compound; symmetry; system; functional; remark; result
wurtzite GaN with Sc on 16.7% of the cation sites, with the dopants filling adjacent basal planes in turn; -; stress-free, Ga40Sc8N48 cell; DFT (PBEsol); not checked against measurements; kt2 (electromechanical coupling) 2.0 %
carbon (C); #227; N solute atom at an C lattice site, coherent TB on (111),, in the q = +1 charge state; PBEsol on r2SCAN geometries; not checked against measurements; "E_seg at the site nearest the fault plane, negative for binding 0.009 eV; segregation energy at the lowest-energy site near the fault (negative = bound) -0.003 eV"